{"compound": "TaAlSi", "space_group": "P3_212, no. 153", "system": "(0001)-oriented surface, 6.7 Å thick", "method": "DFT (r2SCAN)", "density of states N(E) averaged over approximately EF ± 0.2 eV [states/eV per atom]": 0.650}
{"compound": "ordered Hg0.6Zn0.4Te", "space_group": "C2, no. 5", "system": "(100)-oriented surface, 5.0 Å thick", "method": "hybrid DFT (HSE06)", "electron affinity (EA) [eV]": 3.02}
{"compound": "LuH2O2Cl", "space_group": "Pnma, no. 62", "system": "substitutional N on the O site (N_{O}) (site 2 of 2), dopant: N, 12.5%", "method": "DFT-PBEsol", "remark": "doubtful: two programs disagree under PBEsol", "largest local magnetic moment (spin contribution) [Bohr magnetons]": 0.229}
{"compound": "orthorhombic perovskite barium titanate", "system": "substitutional Ce on the Ba site (Ce_{Ba}), site fraction 1/6", "method": "OFR2", "remark": "doubtful: it includes the strain energy of another functional's geometry", "substitutional energy [eV]": -0.51}